Crystal & Space group & Case & Method & Density of states within about 0.4 eV of the Fermi level [states/eV per atom] \\
\hline
GaTi$_3$C & R$\bar{3}$m & Pb-for-Ga substitution, site fraction 1/7 & PBEsol & 0.691 \\
Zr2Cu3Al & Fmmm & - & PBEsol & 0.545 \\